We ran HISS on O interstitial near the amorphous ZrO₂/amorphous Al₂O₃ interface (depth 0.9 Å in amorphous Al₂O₃ measured from interface 1, bonds to 2 Al and 1 Zr in the +2 charge state and to 3 Al in the -2 state, Fermi energy at the VBM of a-ZrO₂, referenced to molecular O₂) (remark: one site in one model; its depth differs with its charge; not checked against measurements) and found that its defect formation energy in charge state -1 is 3.93 eV.
We ran HSE06 on r2SCAN+rVV10 geometries on rhenium-doped 2H-MoS₂ (P63/mmc) at a doping level of 7.7×10²⁰ atoms/cm³ (4.17% Mo-site substitution) (bulk layered material, ordered neutral dopants, lattice constants fixed at pristine r2SCAN+rVV10 values, SOC neglected) (remark: not checked against measurements) and found that its energy of the K conduction valley above the CBM, undoped host is 0.001 eV and its change on doping of the K conduction-band valley energy relative to E_C is -0.064 eV.
When a Zn atom (bonded to 4 O; 2.42 Å from the defect) at interstitial H (charge +1; as a hydroxyl; nearest metals Zn at 2.4 Å, In at 2.6 Å, Zn at 2.8 Å, In at 2.9 Å and In at 2.9 Å) in a-In-Zn-O (cation ratio In:Zn = 2:1) is calculated with DFT-r2SCAN (remark: not checked against measurements; a learned potential made the glass; without the cell's charged background, about 0.2 eV higher per unit of positive charge; with the core hole its sign may differ), the Zn 1s XPS binding energy shift (initial-state approximation) referenced to the mean of all Zn sites in the defect-free film is 0.20 eV and the initial-state chemical shift of the Zn 1s XPS binding energy from the same atom's defect-free value is 0.19 eV.
When Hf substituting for Si next to Mg substituting for Si in beta-silicon nitride (spin-polarized, total moment 1 μB at charge state +1 and 0 μB at charge state 0, not the lowest-energy structure but a metastable one at charge state 0) is calculated with DFT-r2SCAN (remark: one charge would lose its carrier to a band; depends on the cell's size; this method missed its lab check), the (+1/0) donor level above the valence band is -0.10 eV and the (+1/0) donor level below the conduction band is 5.09 eV.
We ran harmonic transition-state theory on r2SCAN+rVV10//rev-vdW-DF2 on the dissociation of adsorbed CH₃OH into adsorbed CH₂OH and H on CH₂CHCHCH₂-precovered Ru(0001) (2.0 CH₂CHCHCH₂ per nm²) (1.02 nm² surface supercell) (remark: the same calculation in rev-vdW-DF2 missed its lab check on clean surfaces' barriers; any barrier to entering the layer is left out) and found that its log10 γ (reaction probability per gas-phase collision with the surface, no blocking by the layer, 300 °C) is -3.5.
When the reaction Al(CH3)2* + H* → AlCH3* + CH4(g) (elimination from an adsorbed fragment; the group's CH3 leaves with the other site's H) at two bonded surface atoms (Ga-H and N-Al(CH3)2) on otherwise clean (101̄0)-oriented GaN surface (surface cell area 1.32 nm²) is calculated with transition-state theory on RPBE//r2SCAN+rVV10 (remark: not checked against measurements; the surface rearranged as it relaxed), the base-10 logarithm of the rate constant (s⁻¹) at 700 °C, with the start of the path as the reference state is 4.4, the base-10 logarithm of the rate constant (s⁻¹) at 900 °C, with the start of the path as the reference state is 6.0 and the base-10 logarithm of the rate constant (s⁻¹) at 1100 °C, with the start of the path as the reference state is 7.2.
When an ordered monolayer of the thiol C11H25NS (R-SH → RS* + ½ H2, R = 11-aminoundecyl) on bare (111)-oriented nickel surface (molecules packed at 3.85 per nm², 1 to a cell) is calculated with rev-vdW-DF2 (remark: this kind of calculation missed its lab check), the coating thickness t (highest atom of the surface before coating to highest atom of the monolayer, H ignored) is 12.0 Å.
We ran HSE06 on r2SCAN geometries on an H atom (neighbours In at 2.02 Å (which has 5 O), In at 2.11 Å (4 O); nearest O at 2.67 and 2.74 Å) at an O vacancy holding one H (charge -1; as H on metal; the missing O was bonded to 4 In; nearest metals In at 2.2 Å, In at 2.3 Å, In at 2.5 Å, In at 2.6 Å and Ga at 3.5 Å) in amorphous phase of In-Ga-Zn-O with 3:1:1 cation stoichiometry (remark: such values missed their lab check, which had only other elements; a learned potential made the glass; it may ionize in a larger cell; metals trap two of the electrons, and in HSE06 such forms are almost never as stable as charge +1) and found that its ²H quadrupole coupling C_Q (eQV_zz/h) is -0.022 MHz and its asymmetry η_Q of the quadrupole coupling tensor is 0.86.